DFT results

the reaction MoF* → Mo* + F* on Si-terminated Mo3Si(110) was studied in r²SCAN+rVV10//rev-vdW-DF2 (remark: this method puts whole depositions too far uphill), where its ΔEr (each adsorbed species calculated separately) equals 0.50 eV.

An O atom (bonded to 2 Ga and 1 Zn; 2.86 Å from the defect) at an O vacancy holding two H (charge 0; as two H on metals; the missing O was bonded to 3 Ga; nearest metals Ga at 1.6 Å, Ga at 2.2 Å, Ga at 3.1 Å, Zn at 3.2 Å and Ga at 3.3 Å) in a-GaZnO (Ga:Zn = 2:1) was studied in DFT-r2SCAN (remark: not checked against measurements; a learned potential made the glass; with the core hole its sign may differ), where its initial-state O 1s core-level shift (CLS) from the mean O binding energy in the defect-free film equals -0.01 eV and its O 1s binding energy shift in the initial-state approximation, relative to the same atom without the defect equals -0.06 eV.